Simulation summary

PBEsol ΔSCF on r2SCAN+rVV10 geometries gives a surface Al atom (bonded to 5 O, and to N of the adsorbate; 1.9 Å below the adsorbate-free surface's top heavy atom) beside intact adsorbed tBuNH2 on amorphous Al2O3 with 7.2 OH per nm² (coverage 0.90 per nm²) (remark: one small patch, and a learned potential made the glass; the surface is metastable, as it has a lower form; its calibration, in a metal, may not carry over) a core-level Al 2p3/2 binding energy (from the vacuum level of the adsorbate-free surface, calibrated to one measured line) of 79.53 eV.